Crystal, Space group, measured, Theory, Formation energy [eV per atom]
ThOF2, No. 14, ThOF2 (phase not stated): formation enthalpy -401 kcal/mol (298 K), DFT (PBE), -3.97